MgTlH3 [Pm-3m], +1% biaxial strain in the (110) plane | HSE06@PBE | theoretical band gap 1.39 eV
VO2 [I4/mmm], uniaxial strain ∥ [001]: +2% | PBEsol | net moment 0.32 μB/atom
calcite-type NaNO3, +1.5% biaxial strain parallel to (0001) | PBEsol | energy relative to the unstrained cell 0.796 meV/atom | mean in-plane stress, positive in tension 0.925 GPa
ScGaN2 [R-3m] | HSE06 | theoretical smallest direct gap 3.970 eV
α-WO3 [P4/nmm], -0.75% biaxial strain parallel to (001) | PBEsol | lattice constant a 5.297 Å | lattice constant c 3.941 Å | density 6.962 g/cm³ | mean distance to the nearest neighbour 1.828 Å | shortest distance from O to its first shell of neighbours 1.765 Å | longest distance from O to its first shell of neighbours 1.891 Å; vs lab value: unstrained WO3 (α (tetragonal), P4/nmm): a = 5.25, c = 3.915 Å (phase stable 720 to 900 C); unstrained WO3 (α): density 7.29 g/cm³ (theoretical (fully dense) density)
SnRhLa [P-62m] | LDA | density of states within about 0.2 eV of the Fermi level 0.693 states/eV per atom
AgNbS3 [R3], R3 order with 50% unlike pairs | PBEsol | energy relative to the R3c order -44.91 meV/atom
Hf3Te4 [R-3m], +1.5% biaxial strain parallel to (0001) | rev-vdW-DF2 | theoretical band gap 0.00 eV
ordered PtSi0.25Ge0.75 [Pm], +3% biaxial strain parallel to (100) | WC | density of states within about 0.2 eV of the Fermi level 0.345 states/eV per atom
PbO, 2D sheet, isotropic in-plane strain of +1.5% | PBEsol | mean electron mass 0.38 m_e
FeSrCO2 [P4/mmm] | rev-vdW-DF2 | theoretical band gap 0.00 eV
B2 NiMn [Pm-3m], -1.2% biaxial strain parallel to (110) | PBEsol (remark: not the ground state) | net moment 0.00 μB/atom
Sn2Ag3In2 [C2/m], +1.5% [100]/[010] shear strain | LDA | density of states within about 0.2 eV of the Fermi level 0.350 states/eV per atom
ordered Sn1.5Si1.5Ge2C [Pmm2], ε_biax = +2% in the (100) plane, all other strains zero | LDA | density of states within about 0.4 eV of the Fermi level 0.162 states/eV per atom
ordered Hf0.75Zr0.25O2 [I-42m] | PBEsol (remark: doubtful) | hole mass (harmonic mean over directions) 1.273 m_e
CsInHf2O6 [P4/mmm], at 3 GPa | PBE (remark: doubtful: the gap is so narrow that the bands may be inverted) | mean electron mass 0.27 m_e